1. YLuO3 in R3c, -0.75% uniaxial strain along [11-20]: PBEsol total energy per atom referenced to zero strain 0.485 meV/atom, uniaxial stress (tension positive) -1.418 GPa